Calculated properties

We ran r2SCAN+rVV10 on OsO₄/α-cristobalite SiO₂(101), single-silanol density 4.9 nm⁻² (non-dissociative adsorption, θ = 0.61 nm⁻²) and found that its shortest Os_ads–O_surf bond distance is 2.78 Å, its O-H(surf)···O hydrogen bond length (shortest, H···O) is 1.99 Å and its maximum change in Os–O bond length upon adsorption is 0.009 Å.